Crystal & Space group & Case & Method & Remark & Result \\
\hline
adsorbate-free Cu(100) & - & Cl atom (bonded to B, and to Cu of the surface; one of 2 alike) of intact adsorbed BCl3, θ = 0.99 nm⁻² & PBEsol ΔSCF on r2SCAN+rVV10 geometries & not checked against measurements & core-level Cl 2p3/2 binding-energy shift (relative to Cl bonded to B in gaseous BCl3, after adding the adsorbate-free surface's work function) -2.97 eV \\
uncovered MgO(100) surface & - & reaction Si2Cl6 → SiCl3* + SiCl3* (dissociative adsorption; SiCl3 = trichlorosilyl), 1.41 nm² surface cell & RPBE//r2SCAN+rVV10 & not checked against measurements & reaction energy (from the separated reactants to the product) 0.32 eV \\
clean In$_{0.5}$Ga$_{0.5}$As(110) slab & - & N atom (bonded to 2 C, and to Ga of the surface) of intact adsorbed pyridine, θ = 0.69 nm⁻² & PBEsol ΔSCF on r2SCAN+rVV10 geometries & not checked against measurements; the alloy is an ordered stand-in; less sure, as electrons probably drifted into a level that the hole pulls down & core-level N 1s binding-energy shift (relative to N bonded to 2 C in gaseous pyridine) 0.04 eV \\
Cu(P(CH3)3)(acac) adsorbed on Al-terminated θ-CuAl2(001) precovered with 8.2 O per nm² & - & 1.83 nm² cell, acac: acetylacetonate & rev-vdW-DF2 & this method missed its lab check on clean surfaces; the surface itself rearranges; the layer rearranges into a lower form than its reference; it may split as it lands; a bond is so stretched that an adsorbate may be little more than its pieces; the search may have missed a lower arrangement of the layer; it binds differently on the clean surface & change in adsorption energy from the clean surface (positive if weaker) 0.10 eV \\
GeSe in the amorphous state & - & reaction Ge-Se + H2O → Ge-OH + H-Se of one molecule with one Ge-Se bond, at one 2.47 Å bond picked as typical, with the attacked Ge bonded to 2 Se and 2 Ge, and the leaving Se to 3 Ge at angles of 111° and 116° to the bond & PBE0-D3(BJ) on r2SCAN+rVV10 geometries & a learned potential made the glass & calculated gap of the cell at Γ (before the molecule comes) 1.99 eV; calculated gap of the cell at Γ (with the molecule beside it, before it reacts) 1.96 eV; calculated gap of the cell at Γ (at the transition state) 2.03 eV; calculated gap of the cell at Γ (in the product) 2.03 eV \\
Ga dangling bond with two As and one O back-bond near the Al$_2$O$_3$/Ga-terminated GaAs(001) interface & - & 0.8 Å into the GaAs from interface 1, the upper cation-terminated (001) face of GaAs against Al2O3, total charge 0, reaction: among the atoms of Ga-H + H′2, a step that breaks Al-H and H-H and forms Ga-H and H-H & hybrid DFT (HSE06) & one path at one site in one model; the start was held apart, and is no minimum; not checked against measurements & reaction energy (final less initial state) -0.95 eV \\
initially bare Ag(111), after adsorbing 3.5 Br per nm² & - & 0.86 nm² cell & r2SCAN+rVV10 & - & mean Bader charge (added Br bonded to 3 Ag, in an fcc hollow) -0.44 e; mean Br-Ag bond length (added Br bonded to 3 Ag, in an fcc hollow) 2.731 Å \\
Bi_4 cluster on the clean wurtzite ZnO(10-10) surface & - & without surface reaction & HSE06+D3(BJ)//r2SCAN+rVV10 & the same calculation in r2SCAN+rVV10 missed its lab check & energy of the heaped or upright form less the flat-lying form 0.22 eV \\
splitting of the Si–N linkage of Si(OSiH$_3$)(NH$_2$)$_2$-NHSiH$_3$ (a molecular model of silicon oxynitride) by H$_3$PO$_4$ acting with the H$_3$O⁺ cation in aqueous media & - & associative reaction path, 1 M etchant as a preformed complex, 3 added explicit waters & PBE0-D3(BJ)/SMD//B3LYP-D4 & this method missed its lab check & Gibbs energy of the sixth intermediate relative to the separated reactants (adduct, 25 °C) -106.7 kJ/mol; Gibbs energy of the seventh transition state relative to the separated reactants (Si-N breaks, 25 °C) -67.8 kJ/mol; Gibbs energy of the product complex relative to the separated reactants (25 °C) -122.2 kJ/mol \\
wurtzite AlN & P63mc & Mg on Al's site next to interstitial H, charge -1, spin 1/2, about Cs symmetry, nucleus: Al with 4 N at 1.87 to 1.90 Å, 4.0 Å from the atom with the most spin & hybrid DFT (HSE06) & this charge is never the stable one & quadrupole coupling eQVzz/h of ²⁷Al 1.96 MHz; field-gradient asymmetry η 0.49; net spin on the atom (in its Voronoi cell) 0.010 electrons; net s spin on the atom (in its PAW sphere) 0.003 electrons; net p spin on the atom (in its PAW sphere) 0.005 electrons; net d spin on the atom (in its PAW sphere) 0.001 electrons \\
alpha-quartz O$_2$Si & - & defect pair of a Sn dopant on a Si site and a native O interstitial, lowest-energy configuration for each charge state & DFT (r2SCAN) & the supercell may bias an open shell's anisotropy; not checked against measurements & slope of the formation energy with tensile biaxial strain in the (001) plane (charge +1, Fermi level at the valence band top) -106 meV/%; slope of the formation energy with tensile strain under uniaxial stress along [100] (charge +1, Fermi level at the valence band top, minimum over orientations) -91 meV/%; slope of the formation energy with tensile strain under uniaxial stress along [100] (charge +1, Fermi level at the valence band top, maximum over orientations) 30 meV/% \\
non-crystalline In–Ga–Zn oxide with [In]:[Ga]:[Zn] = 1:1:4 & - & O atom (neighbours Ga at 1.82 Å (which has 4 O), Zn at 1.90 Å (3 O), Zn at 1.95 Å (4 O); 3.13 Å from the defect) at an O vacancy (charge 0; the missing O was bonded to 3 Zn; nearest metals Zn at 1.6 Å, Zn at 1.7 Å, Zn at 2.1 Å, Zn at 3.0 Å and Zn at 3.0 Å), 1 eV smearing, energy calibration from the experimental ZnO peak position & r2SCAN with a full core hole & not checked against measurements; a learned potential made the glass & peak cross-section of the O K-edge absorption (1st of 3 peaks) 0.96 Mb; peak cross-section of the O K-edge absorption (2nd of 3 peaks) 0.58 Mb; peak cross-section of the O K-edge absorption (3rd of 3 peaks) 0.56 Mb \\
Si0.5Ge0.5(100), with OH on each dimer's Si and H on its Ge, on alternate sides of the row & - & Si atom (in SiH3; bonded to 3 H, and to Si of the surface) of reacted Si2H6 (split into SiH3 (on Si) and H4OSi (with OH from the slab, with no bond to the surface)), coverage 0.82 per nm² & PBEsol ΔSCF on r2SCAN+rVV10 geometries & its lab check passed, but had no case like this; one random arrangement of the alloy; other products may be lower & core-level Si 2p3/2 binding energy (from the vacuum level of the adsorbate-free surface, calibrated to one measured line) 104.46 eV; core-level Si 2p3/2 binding-energy shift (relative to the substrate's own line) 0.70 eV \\
the reaction Hf(cyclo[CCHCHCHCH])CpCl* → Hf(cyclo[CCHCHCHCH])Cl* + (Cp)* on Hf/N-terminated HfN(100) & - & - & r2SCAN+rVV10//rev-vdW-DF2 & the same calculation in rev-vdW-DF2 missed its lab check & activation barrier from the adsorbed reactant 1.12 eV \\
theta-Al$_2$O$_3$ & - & Co interstitial, in the most stable geometry along its diffusion pathway & DFT (r2SCAN) & a rival form or path lies close; not checked against measurements & relaxation volume (charge 0) 12.1 Å³ \\
hydroxylated rutile SnO$_2$(110) with 4.7 terminal OH and 4.7 bridging OH per nm² & - & reaction O-H* + Sn(tBu)(NMe2)3 → O-Sn(tBu)(NMe2)2* + HNMe2 (first ligand exchange), 1.29 nm² surface cell & r2SCAN+rVV10 & sensitive to the slab's thickness & zero-point correction to the adsorption energy before reaction 0.03 eV; zero-point correction to the reaction energy (from the separated reactants to the separated products) 0.01 eV \\
N dangling bond (backed by two Ga and one Al) near the interface of Si$_3$N$_4$ on the polar faces of Al$_{0.25}$Ga$_{0.75}$N & - & 0.9 Å into the Al0.25Ga0.75N from interface 2, the N face, (000-1), of Al0.25Ga0.75N against Si3N4, total charge 0, reaction: N• + H2 → N-H + H & LC-ωPBE & one path at one site in one model; an end point may not be fully relaxed; not checked against measurements & reaction energy from separated reactants to separated products -0.45 eV \\
m-O$_2$Zr & - & defect pair of an Al dopant on a Zr site and a La dopant on a Zr site, charge -1, spin 1/2, about C1 symmetry, nucleus: La with 7 O at 2.24 to 2.52 Å, part of the defect, 2.5 Å from the atom with the most spin & hybrid DFT (HSE06) & this charge is never the stable one; the isotropic part lacks core polarization & principal ¹³⁹La hyperfine value (smallest in size) 58.6 MHz; principal ¹³⁹La hyperfine value (middle in size) 59.1 MHz; principal ¹³⁹La hyperfine value (largest in size) 117 MHz \\
Pd$_2$Si (palladium silicide) & P-62m & Nb dopant on a Si site, most favorable crystallographically distinct site & DFT (r2SCAN) & - & Bader charge of Nb 1.45 e; magnetic moment of Nb 0 μB; relaxation volume 8.8 Å³; shortest Nb-Pd distance 2.58 Å; shortest Nb-Si distance 2.84 Å \\
diamond (C) & - & defect pair of a substitutional Be impurity and a substitutional S impurity, charge -1, spin 1/2, about Cs symmetry, nucleus: C with 3 C at 1.51 Å and 1 Be at 1.61 Å, 2.54 Å from the atom with the most spin & DD-PBE0 on HSE06 geometries & - & isotropic ¹³C hyperfine coupling a 24.3 MHz; axial ¹³C hyperfine coupling b (A∥ = a + 2b) 1.69 MHz; net spin on the atom (in its Voronoi cell) 0.025 electrons \\
Mo(PF$_3$)$_3$ adsorbed on tetragonal MoSi$_2$(110) with mixed Mo/Si termination & - & - & RPBE//rev-vdW-DF2 & the same calculation in rev-vdW-DF2 missed its lab check; a ligand is bound by another atom than usual & formation energy (against Mo(s), HF(g), PH3(g) and H2(g)) -4.45 eV \\
otherwise clean InP(001)-(2×4) with mixed dimers & - & reaction AsH2C(CH3)3(g) + Cl* → AsHC(CH3)3* + HCl(g) (exchange with a surface group; the molecule's H atom bonds to the surface group's Cl atom, and the rest of the molecule stays on the surface) at a surface In atom, H on an adjacent P atom, 2.77 nm² surface cell & HSE06-D3(BJ)//r2SCAN+rVV10 & its k-points omit Γ, so the gap may be too wide & calculated gap of the thin slab with its surface states (before the step) 1.65 eV; highest occupied level of the slab (before the step, relative to vacuum) -5.16 eV; lowest unoccupied level of the slab (before the step, relative to vacuum) -3.51 eV; calculated gap of the thin slab with its surface states (at the transition state) 1.27 eV; calculated gap of the thin slab with its surface states (after the step, with any gaseous product gone) 1.19 eV; highest occupied level of the slab (after the step, with any gaseous product gone, relative to vacuum) -3.93 eV \\
non-crystalline In–Ga–Zn oxide with [In]:[Ga]:[Zn] = 3:2:1 & - & O atom (bonded to 1 In, 1 Ga and 1 Zn at 1.84 to 2.06 Å), defect-free quenched configuration #8 & DFT (r2SCAN) & such values missed their lab check; a learned potential made the glass & quadrupole coupling C_Q of ¹⁷O -3.13 MHz; field-gradient asymmetry η 0.68 \\
HfC & Fm-3m & Ti migration by the vacancy mechanism, on Hf's site, paired with a vacancy of Hf, rich limits set by the pure elements or spontaneous vacancies, ignoring other compounds & RPBE on r2SCAN geometries & the same calculation in r2SCAN missed its lab check; a lower path may be missing; diffusion in real samples may be far faster & activation energy of diffusion with equilibrium vacancies (Hf-rich) 12.11 eV; activation energy of diffusion with equilibrium vacancies (C-rich) 10.99 eV \\